First-principles data

Formula	Space group	Case	Functional	Remark	Result
MgZn<sub>5</sub>Se<sub>2</sub>Te<sub>4</sub>	P3m1, no. 156	neutral vacant zinc site (Va<sub>Zn</sub>) (site 2 of 5), 36-atom simulation cell, with respect to the elemental phases	DFT (PBEsol)	-	E<sub>form</sub> 2.03 eV
Sr3Al2Ge4	C2/m	(110) surface, 7.9 Å film	optB88-vdW	-	E<sub>vac</sub> − E<sub>F</sub> 3.13 eV
LaFeIn<sub>5</sub>	P4/mmm, no. 123	neutral lanthanum-on-indium antisite (La<sub>In</sub>) (12-fold site), 28-atom host supercell	DFT (PBEsol)	not the ground state	avg. 1NN radial relaxation around the defect (+ outward, − inward) 0.026 angstrom; maximum atomic displacement in the host lattice 0.089 angstrom
CsVMo<sub>2</sub>O<sub>8</sub>	P-3m1, no. 164	(10-10)-oriented surface, 4.9 Å thick film	DFT (PBEsol)	-	ionization potential (IP) 5.27 eV
V<sub>4</sub>Co<sub>5</sub>Sb<sub>5</sub>	I-4, no. 82	molybdenum on the vanadium site (Mo<sub>V</sub>), 1 in every 8 substituted	r2SCAN meta-GGA	-	substitution energy 1.09 eV
K<sub>6</sub>AsBi	P-6m2, no. 187	-	HSE06 hybrid DFT	-	computed minimum direct band gap 0.564 eV
Ge<sub>2</sub>C	I4<sub>1</sub>/amd, no. 141	(110)-oriented surface, 7.4 Å thick film	r2SCAN meta-GGA	-	surface energy σ 1.49 J/m²
MnAl2Ge	Cmcm	(001) surface, 15.7 Å film	HSE06 hybrid DFT	-	computed energy gap 0.00 eV
Sr<sub>8</sub>ZnBi<sub>5</sub>	I-4, no. 82	neutral strontium self-interstitial (Sr<sub>i</sub>), 28-atom simulation cell, with respect to the elemental phases	HSE06 hybrid DFT	doubtful: it includes the strain energy of another functional's geometry	E<sub>form</sub> 1.36 eV
Ba2Au	P-3m1	-	r2SCAN meta-GGA	-	lattice parameter a 4.766 angstrom; c lattice constant 7.698 angstrom
MgPd<sub>4</sub>In<sub>3</sub>	I4/mmm, no. 139	-	HSE12	-	density of states within about 0.4 eV of the Fermi energy 0.257 states/eV per atom
ordered In<sub>0.25</sub>Ga<sub>0.75</sub>Se	P6<sub>3</sub>mc, no. 186	-	r²SCAN+D3(BJ)	-	lattice parameter a 3.815 angstrom; c lattice constant 32.66 angstrom
wilkmanite (Ni<sub>3</sub>Se<sub>4</sub>)	C2/m, no. 12	(001)-oriented surface, 15.8 Å thick film	r2SCAN meta-GGA	-	density of states within about 0.2 eV of the Fermi energy 0.636 states/eV per atom
YPd4P2	P42/mnm	neutral Y interstitial, 28-atom cell, from the pure elements	MS1	doubtful: it includes the strain energy of another functional's geometry	E<sub>form</sub> 3.20 eV
double perovskite LiLa<sub>2</sub>ReO<sub>6</sub>	-	(010)-oriented surface, 8.5 Å thick film	SevenNet-l3i5 (machine-learned potential)	-	surface energy σ 0.84 J/m²
Y<sub>4</sub>Ir<sub>2</sub>Pd	R-3m, no. 166	-	HSE06 hybrid DFT	-	density of states within about 0.4 eV of the Fermi energy 0.421 states/eV per atom
Li5PbNb2O8	P2	close pair	HSE06 hybrid DFT	doubtful	computed largest energy gap near the Fermi level 2.593 eV; total magnetic moment per cell 0.000 μ_B
TiTaMoIr	-	thin (110)-oriented layer, thickness of about 9 Å, with substitution of the outermost Ir by Rh	HISS+SOC	-	computed energy gap 0.00 eV
InGa3Al2P6	C2	(100) surface, 11.7 Å film	PBEsol+D3(BJ)	-	ionization potential (IP) 5.41 eV
CaLaPt4	F-43m	-	DFT-LDA	-	density of states within about 0.4 eV of the Fermi energy 0.595 states/eV per atom
Hf<sub>2</sub>ZrIrN	Cmcm, no. 63	(110)-oriented surface, 12.4 Å thick film	r2SCAN meta-GGA	-	mean NN distance 2.307 angstrom; slab thickness d between the centres of the outermost atoms 11.43 angstrom; smallest interatomic separation 2.078 angstrom
SrPtCu<sub>4</sub>	P-6m2, no. 187	-	r2SCAN meta-GGA	-	lattice parameter a 5.244 angstrom; c lattice constant 4.090 angstrom
SrMg<sub>2</sub>PtGe	I4mm, no. 107	silver on the magnesium site (Ag<sub>Mg</sub>), 1 in every 10 substituted	r2SCAN meta-GGA	-	substitution energy 0.80 eV
MgHgZn2S4	R3m	-	HSEsol	-	computed minimum direct band gap 1.889 eV; directional harmonic mean hole mass ⟨1/m<sub>h</sub>*⟩⁻¹ 0.523 m_0